First-principles data

| formula | symmetry | functional | shear modulus [GPa] | Young's modulus [GPa] | experimental value |
|---|---|---|---|---|---|
| potassium tetraperoxovanadate(V) | I-42m | r2SCAN | 20 | 51 | - |
| lanthanum titanium tantalum nitride (LaTi3TaN5) | Pmmn | PBEsol | 130 | 332 | - |
| MgSnN2 | R-3m | r²SCAN+rVV10 | 134 | 323 | - |
| cesium potassium gold bromide (Cs6K2Au5Br3) | P4/mmm | r²SCAN+rVV10 | 11 | 28 | - |
| YSc2Mo4Ge2Si2 | Immm | r2SCAN | 63 | 165 | - |
| yttrium thorium nitride (Y4ThN5) | I4/m | r2SCAN | 114 | 280 | - |
| scandium molybdenum nitride (Sc3Mo8N16) | P63/mmc | r2SCAN | 168 | 424 | - |
| zinc vanadium sulfide (Zn4VS5) | P1 | r2SCAN | 24 | 64 | - |
| MgVO2 | P2/m | r2SCAN | 118 | 290 | - |
| η-AuSn4 | Ccce | r2SCAN | 14 | 40 | AuSn4 (orthorhombic, Aea2): Young's modulus 71 GPa |
| Bi3SbS6 | P21/m | r²SCAN+D4 | 9 | 26 | - |
| Ca7Mn8Si17O48 | P1 | r²SCAN+U | 47 | 120 | - |
| molybdenum rhenium carbide (MoReC) | P63mc | r2SCAN | 154 | 404 | - |
| monoclinic diarsenic triselenide | - | r²SCAN+D4 | 6 | 16 | As2Se3 (amorphous): shear modulus 6.87 GPa (glass, listed for glass transition range), Young's modulus 18.5 GPa |
| Zr-Fe-Al compound Zr2Fe3Al | R-3m | r2SCAN | 73 | 185 | - |
| Ba8SnO6 | I4/mmm | r2SCAN | 25 | 64 | - |
| GeSi4H2Cl | C2/m | r²SCAN+rVV10 | 19 | 46 | - |
| rubidium lead oxide (Rb7Pb4O12) | P-1 | r2SCAN | 14 | 36 | - |
| Th-Mo compound ThMo2 | Fd-3m | PBEsol | 27 | 77 | - |
| Zr-Fe-Co compound Zr2Fe3Co | R-3m | r2SCAN | 74 | 189 | - |
| Ba2Sc7Hf2In3C3O2 | P4mm | r2SCAN | 41 | 101 | - |
| rubidium hafnium oxide (Rb2HfO3) | Cmcm | r2SCAN | 22 | 58 | - |
| La17ZrZn17AlSi18 | Pmm2 | r2SCAN | 62 | 149 | - |
| scandium zirconium nitride (Sc4ZrN5) | P63/mmc | r2SCAN | 166 | 398 | - |